Calculated properties

## Rb3K2AgO2Te [P-4m2]
AM05 results
ΔH_mix relative to Rb5AgO2Te (P4/mmm) and K5AgO2Te (P4/mmm): 5.521 meV atom⁻¹

## Rb2K3AgO2Te [Pmm2]
HSE06 results
ΔH_mix relative to Rb5AgO2Te (P4/mmm) and K5AgO2Te (P4/mmm): 3.366 meV atom⁻¹